DFT results

We ran HSE06@PBE on chlorine substituting for oxygen (Cl_O) (site 1 of 4) in LaYTa2O8 [P2] (6.25% Cl-doped) and found that its computed widest gap near the Fermi level is 3.938 eV, its computed gap between filled and empty levels is 1.716 eV, its net spin moment of the cell is 1 μB and its largest spin moment on one atom is 0.553 μB.